At the PET-MAD-S 1.6 (machine-learned potential) level, AgCu2I4 [P-42m, No. 111] ((001) in-plane biaxial strain of -2.4%) shows an atomic volume of 32.1 Å^3/atom. At the DFT (PBEsol) level, ZrTi2RuN4 [R3m, No. 160] shows an atomic volume of 10.0 Å^3/atom.